Simulation summary

Formula & Symmetry & System & Functional & Result \\
\hline
thortveitite (Sc2Si2O7) & C2/m & Nb substituting for Si, 1 in 8 & r2SCAN & substitution energy 2.6 eV \\
Ag4In4Te3Se5 & P1 & - & HSE06 & average distance from Te to its 4 nearest neighbors 2.793 Å \\
TiNbMo6 & Amm2 & neutral vacancy on the molybdenum sublattice (site 1 of 4), 32-atom cell, from the pure elements & PBEsol & defect formation enthalpy ΔHf 4.4 eV \\
MgCo2Sn & P4/mmm & Sb substituting for Sn, 1 in 8 & vdW-DF3-opt1 & density of states within about 0.4 eV of the Fermi energy 0.674 states/eV per atom \\